Simulation summary

formula & space group & case & method & remark & result \\
\hline
AlHfPt & P$\bar{6}$2m & - & r2SCAN & - & lattice constant a 6.720 Å; lattice constant c 4.005 Å \\
Re & P6$_3$/mmc & substitutional Rh solute on the Re site at the (0001) deformation fault (I2) & PBEsol on r²SCAN geometries & not checked against measurements & segregation energy (on the site nearest the fault plane, negative if bound) 0.207 eV; segregation energy (on the lowest site near the fault, negative if bound) -0.008 eV \\
HfO$_4$Zr & P2$_1$ & $\mathrm{In_{Zr}}$ defect, ordered alloy, chemical potentials referenced to the elemental phases & rev-vdW-DF2 with HSE06 band edges & not checked against measurements & formation energy with Fermi level in mid gap 5.95 eV; most stable charge with Fermi level in mid gap -1 e \\
the gas-phase reaction Al(CH3CH(CH2)CH3)2(dmap) → AlH(CH3CH(CH2)CH3)(dmap) + CH3C(CH2)CH3 & - & dmap: 1-dimethylamino-2-propoxide & transition-state theory on PBE0-D3(BJ) with Lindemann falloff & the same calculation in ωB97M-V missed its lab check on main-group rates & log10 of the rate constant in s⁻¹ (300 °C, in 100 Pa of N2) -2.4 \\
gaseous PtMe2(cod) & - & name: (1,5-cyclooctadiene)dimethylplatinum & ωB97M-V//ωB97X-D3(BJ) & not checked against measurements; more diffuse functions might bind the anion more; the ion is at best metastable & anion vertical detachment energy 0.15 eV \\
α-cristobalite SiO$_2$(101) surface with 4.9 single silanol groups per nm² & - & C atom (in C4H14N3Zr; bonded to 3 H and N; one of 4 alike) of the adsorbed product of the step O-Zr(NMe2)3* + NH3 → O-Zr(NH2)(NMe2)2* + HNMe2 (earlier: Zr(NMe2)4 binds at O-H and loses NMe2 as HNMe2), areal coverage of 0.61 per square nanometer & PBEsol ΔSCF on r²SCAN+rVV10 geometries & not checked against measurements; the product may have lower forms & core-level C 1s binding-energy shift (relative to C bonded to 3 H and N in gaseous Zr(NMe2)4) -0.22 eV \\
gas-phase dissociative electron attachment e⁻ + AlMe(CF3) → Al(CF3)⁻ + CH3 & - & - & PBE0-D3(BJ)//ωB97X-D3(BJ) & not checked against measurements & thermochemical threshold energy at 0 K 1.18 eV \\
GaInO$_4$Zn & R3m & $\mathrm{Fe_{Zn}}$ defect, modeled as ordered, net defect charge +2 e, 2S = 4, defects at 1 × 10²⁶ m⁻³, scattering by free carriers omitted & HSE06 (partly with r²SCAN force constants) + T-matrix and Boltzmann transport & the same calculation in r2SCAN missed its lab check on dopants that give free carriers; the defect's scattering is probably a little low; leaves out scattering by the defect's spin or reorientation; the real, disordered material conducts heat much less well & lattice thermal conductivity at 300 K (perpendicular to c) 22.6 W/(m K); lattice thermal conductivity at 300 K (along c) 16.9 W/(m K) \\
gas-phase dissociative electron attachment e⁻ + BMe2F → BMe2⁻ + F & - & - & PBE0-D3(BJ)//ωB97X-D3(BJ) & not checked against measurements & thermochemical threshold energy at 0 K 7.22 eV \\
organosilica glass (SiCOH) with equimolar CH3 and Si (model composition Si$_{22}$C$_{22}$O$_{33}$H$_{66}$) & - & one He atom, most stable location in one simulation box, center-to-nearest-atom distance in undisturbed glass: 2.73 Å, shortest contact: He···H 2.74 Å & r²SCAN on r²SCAN+rVV10 geometries & not checked against measurements; the glass is a bond-switching model & solution energy (from the free gas, negative if bound) 0.00 eV \\
clean AlAs(110) & - & band of the skeletal bend at C bonded to As and three C (mixed with the rock of CH3 bonded to C; the 3rd highest in wavenumber of 3 such; 2 modes per cell) at the reacting site after the step AsH2C(CH3)3(g) → AsHC(CH3)3* + H* (at two bonded surface atoms (bare Al and bare As)), 1.4 nm² surface cell & PBEsol & the product may have lower forms & harmonic wavenumber (intensity-weighted mean) 367 cm-1 \\
silicon nitride wet-etch step in which water, aided by H$_3$PO$_4$, cleaves the Si-N bond of the model cluster Si(NH$_2$)F$_2$-NHSiH$_3$ in aqueous solution & - & extra explicit waters: 3, etchant: 1 M, mechanism: associative & PBE0-D3(BJ)/SMD//B3LYP-D4 & this method missed its lab check & Gibbs energy of the reactant complex relative to the separated reactants (25 °C) 22.0 kJ/mol; Gibbs energy of the first transition state relative to the separated reactants (Si-O forms, 25 °C) 43.0 kJ/mol; Gibbs energy of the first intermediate relative to the separated reactants (adduct, 25 °C) -17.8 kJ/mol; Gibbs energy of the second transition state relative to the separated reactants (Si-O forms, 25 °C) 8.3 kJ/mol; Gibbs energy of the second intermediate relative to the separated reactants (adduct, 25 °C) -10.5 kJ/mol; Gibbs energy of the third transition state relative to the separated reactants (2 H transfers, 25 °C) -3.2 kJ/mol \\
reaction SiH$_3$N(CH$_3$)$_2$* → N(CH$_3$)$_2$* + SiH$_3$* on Si-terminated IrSi(011) (axes b < a < c) & - & - & optB88-vdW//rev-vdW-DF2 & the same calculation in rev-vdW-DF2 missed its lab check; it probably has a faster way to split; only an estimate, as no saddle converged & energy of the transition state relative to the gas-phase reactant -1.15 eV \\
2H-Se$_2$W & - & $\mathrm{Na_{W}}$ defect & r²SCAN+rVV10 & this charge state isn't settled & Bader charge of the Na atom (defect charge -1) 0.80 e; Bader charge of the Na atom (defect charge -2) 0.80 e \\
Si(111) with a monolayer of H (one on each outermost Si atom) & - & etch step (*Si)SiHCl2 + H2O(g) → *SiH + SiHCl2(OH)(g) (H2O breaking the last Si-Si back bond), cell area 1.15 nm² & rev-vdW-DF2//r²SCAN+rVV10 & not checked against measurements & adsorption energy before reaction (negative if bound) -0.20 eV; reaction energy (from the separated reactants to the separated products) -0.59 eV; reaction energy (from the separated reactants to the adsorbed products, before desorption) -0.79 eV; desorption energy of the gaseous product 0.20 eV \\
amorphous HfO2 with 6.7 OH per nm² & - & reaction [C4H7O2]* + HfCp(NMe2)3 → NMe2* + [C4H7O2]Hf(C5H5)(NMe2)2* (HfCp(NMe2)3 = (cyclopentadienyl)tris(dimethylamido)hafnium) at a full inhibitor layer of butanoic acid (bound by nPrCOOH + OH* → C4H7O2* + H2O; 5.0 per nm²), 1.19 nm² cell, gas at 10 Pa & transition-state theory on ωB97M-V//r²SCAN+rVV10 & not checked against measurements; from a constrained structure, not a true saddle; one patch of a glass that a learned potential made; the final products' energy is unknown; with estimated vibrations & log10 of the net rate per site in s⁻¹, ignoring competing reactions (150 °C) -40.6; log10 of the net rate per site in s⁻¹, ignoring competing reactions (250 °C) -34.2; log10 of the net rate per site in s⁻¹, ignoring competing reactions (350 °C) -29.9 \\
4H-CSi & - & $\mathrm{O_{i}}$-$\mathrm{C_{i}}$ associate, 4H polytype, charge +1, spin 1/2, about Cs symmetry, nucleus: Si with 4 C at 1.85 to 1.89 Å, 2.46 Å from the atom with the most spin, mean of 2 alike & PBEsol on HSE06 geometries & - & net spin on the atom (in its Voronoi cell) 0.033 electrons \\
S on the W site at the coincidence interface between tetragonal WSi$_2$(110) and Ti-terminated TiN(111) & - & one impurity atom per 0.71 nm², near-coincidence match of 4:9 surface cells, in-plane rotation 0.2°, misfit accommodated by straining TiN 1.2% and 0.4% & PBEsol & not checked against measurements; an idealized interface, with no sites tried inside the TiN; the solute relaxes over 1 Å off that site & segregation energy from a substitutional site in bulk WSi2 (negative if bound) (most stable site) -3.14 eV \\
Cu–Sb pair (neutral atoms, isolated) & - & spin-polarized (unrestricted), lowest state found & scalar-relativistic PBE0 & unlike r2SCAN's & net number of unpaired spins (0.4 Å apart) 0.00 \\
Ir & Fm$\bar{3}$m & freestanding 1.16 nm (100) film, 6 atomic layers thick, top surface covered by an ordered chlorine overlayer at 6.7 atoms nm⁻², T = 300 K, current ∥ [011] & RPBE on rescaled r²SCAN geometries & not checked against measurements & ballistic conductance per width 17.2 G₀/nm; ballistic conductance per cross-sectional area 1.14 ×10¹⁵ S/m²; ratio to the bulk's ballistic conductance per area 0.574; ratio to the bulk's conductivity (at the same constant relaxation time) 0.394; ratio to the clean film's ballistic conductance (along the same crystal direction) 0.681 \\
bare Ru(0001) & - & surface Ru atom (bonded to 9 Ru, and to Cl and Mo of the adsorbate; 0.1 Å above the adsorbate-free surface's top heavy atom) beside reacted MoOCl4 (split into ClMoO (on Ru) and 3 × Cl (on Ru)), coverage 0.99 per nm² & r²SCAN on r²SCAN+rVV10 geometries & other products may be lower & Bader charge of Ru (ground state) -0.02 e; Bader charge of Ru (with the core hole, counting its charge) -0.30 e \\
alpha-MoSi$_2$ & I4/mmm & $\mathrm{Be_{Mo}}$ defect & PBEsol & not checked against measurements & lowest principal value of the elastic dipole (positive if it expands the crystal) -4.9 eV; middle principal value of the elastic dipole (positive if it expands the crystal) 0.5 eV; highest principal value of the elastic dipole (positive if it expands the crystal) 0.5 eV \\
attack of F⁻(aq) that cleaves the Al–O linkage in Al(OH)$_2$(H$_2$O)–OSi(OH)$_3$ (a molecular model of aluminum silicate) & - & 3 additional explicit waters, etchant concentration 1 mol/L, via initial coordination of the entering group to the metal & ωB97M-V/SMD//B3LYP-D4 & this method missed its lab check; the change with temperature is unreliable; the metal has fewer neighbors than in many solids, so may react far more easily than its film; the metal may hold too few waters; ωB97M-V's barriers on metals are below measured ones; forms with a further bridge, which can be much lower, were left out & Gibbs energy barrier at 80 °C (largest rise from the reactants or any minimum reached first) 69.7 kJ/mol; log10 of the Eyring rate per bond in s⁻¹ (80 °C, 1 mol/L of etchant) 2.6 \\
gaseous Te2 & - & name: ditellurium & ωB97M-V//ωB97X-D3(BJ) & spin-contaminated & Te 5p share of the orbital emptied by vertical ionization 100 %; root-mean-square radius of the orbital emptied by vertical ionization 1.9 Å \\